First-principles data

trigonal BaScCu2Ge2 (P-3m1); DFT (PBEsol); electrical resistivity at 300 K 32.4 micro-ohm cm
cubic Co8N (Fm-3m), [001]–[110] shear strain: +3%; SevenNet-0 (machine-learned potential); ΔE vs. the undeformed cell 2.292 meV atom⁻¹; shearing stress 2.346 GPa
monoclinic InGa2BSb3P (Cm); SOGGA; lowest optical phonon frequency at Γ (imaginary shown as negative) 22.53 cm^-1
GaIn4P2As3 (Imm2), +3% biaxial strain in the (001) plane; DFT-LDA; ΔE vs. the undeformed cell 11.90 meV atom⁻¹; avg. in-plane stress (+ = tension) 2.422 GPa